First-principles data

When Ca4Sc2Pb2CO (P4/mmm) is calculated with r2SCAN, with independent particles, the film's extinction coefficient k at 365 nm is 2.46 and the film's refractive index n at 365 nm is 2.80.
When monoclinic Ca2CoVO6 (P21/c, no. 14) is calculated with r2SCAN+U with the gap of HSE06, with independent particles, the film's extinction coefficient k at 365 nm is 1.07 and the film's refractive index n at 365 nm is 3.71.
We ran r2SCAN, with independent particles on hexagonal TiRe4N3 (P63/mmc, no. 194) and found that its film's extinction coefficient k at 365 nm is 2.64 and its film's refractive index n at 365 nm is 3.59.
When monoclinic TaAsP (C2/m, no. 12) is calculated with r2SCAN, with independent particles, the film's extinction coefficient k at 365 nm is 2.42 and the film's refractive index n at 365 nm is 3.95.
We ran r2SCAN, with independent particles on rhombohedral SrBi6S4 (R-3m, no. 166) and found that its film's extinction coefficient k at 365 nm is 2.72 and its film's refractive index n at 365 nm is 3.71.
We ran r2SCAN with the gap of HSE06, with independent particles on rhombohedral Tl2Sc2Te3Se (R-3m, no. 166) and found that its film's extinction coefficient k at 365 nm is 1.68 and its film's refractive index n at 365 nm is 3.94.
We ran r2SCAN+D4, with independent particles on ZrSi2-type HfSi2 and found that its film's extinction coefficient k at 365 nm is 2.82 and its film's refractive index n at 365 nm is 3.43.
When triclinic MgCd3Sb2As6 (P1, no. 1) is calculated with r2SCAN+rVV10 with the gap of HSE06, with independent particles, the film's extinction coefficient k at 365 nm is 2.96 and the film's refractive index n at 365 nm is 3.72.
We ran r2SCAN, with independent particles on cubic Nb4Ni8Zn3Al (Pm-3m, no. 221) and found that its film's extinction coefficient k at 365 nm is 3.51 and its film's refractive index n at 365 nm is 3.49.
We ran r2SCAN, with independent particles on tetragonal Ta3WO (P4/mmm, no. 123) and found that its film's extinction coefficient k at 365 nm is 2.95 and its film's refractive index n at 365 nm is 2.76.
When tetragonal HgAl2SiSb4 (I-42m, no. 121) is calculated with r2SCAN with the gap of HSE06, with independent particles, the film's extinction coefficient k at 365 nm is 2.27 and the film's refractive index n at 365 nm is 3.65.
We ran r2SCAN with the gap of HSE06, with independent particles on tetragonal InAlSb2 (I-42d, no. 122) and found that its film's extinction coefficient k at 365 nm is 1.75 and its film's refractive index n at 365 nm is 4.07.
We ran r2SCAN, with independent particles on tetragonal Ru2ZrSb (I4/mmm, no. 139) and found that its film's extinction coefficient k at 365 nm is 3.15 and its film's refractive index n at 365 nm is 3.59.
We ran r2SCAN, with independent particles on trigonal Re3H (P-3m1, no. 164) and found that its film's extinction coefficient k at 365 nm is 3.49 and its film's refractive index n at 365 nm is 4.21.
When Ag2Te3 (Fdd2) is calculated with r2SCAN+rVV10, with independent particles, the film's extinction coefficient k at 365 nm is 2.17 and the film's refractive index n at 365 nm is 2.21.
When tetragonal CsBa2Pd2Si15 (I-4m2, no. 119) is calculated with r2SCAN, with independent particles, the film's extinction coefficient k at 365 nm is 2.72 and the film's refractive index n at 365 nm is 3.64.
We ran r2SCAN, with independent particles on tetragonal Cr2Mn6Cu3Al8Si10 (I4/mmm, no. 139) and found that its film's extinction coefficient k at 365 nm is 2.38 and its film's refractive index n at 365 nm is 3.93.
When orthorhombic Ru2Te5 (Pbcn, no. 60) is calculated with r2SCAN+rVV10, with independent particles, the film's extinction coefficient k at 365 nm is 3.26 and the film's refractive index n at 365 nm is 3.52.
We ran r2SCAN with the gap of HSE06, with independent particles on tetragonal Sc2MgIr2Sb2 (I-42d, no. 122) and found that its film's extinction coefficient k at 365 nm is 2.15 and its film's refractive index n at 365 nm is 3.67.
When orthorhombic TaVP4 (Pmc21, no. 26) is calculated with r2SCAN, with independent particles, the film's extinction coefficient k at 365 nm is 2.22 and the film's refractive index n at 365 nm is 3.65.
We ran r2SCAN, with independent particles on Mo4Al3Ge5 (P1) and found that its film's extinction coefficient k at 365 nm is 2.36 and its film's refractive index n at 365 nm is 3.98.
When alpha-TiO is calculated with r2SCAN+U with the gap of HSE06, with independent particles, the film's extinction coefficient k at 365 nm is 1.51 and the film's refractive index n at 365 nm is 1.75.
We ran r2SCAN with the gap of HSE06, with independent particles on cubic ScNiAs (F-43m, no. 216) and found that its film's extinction coefficient k at 365 nm is 2.18 and its film's refractive index n at 365 nm is 3.52.
When tetragonal CoVO4 (P43, no. 78) is calculated with r2SCAN+U with the gap of HSE06, with independent particles, the film's extinction coefficient k at 365 nm is 1.06 and the film's refractive index n at 365 nm is 3.84.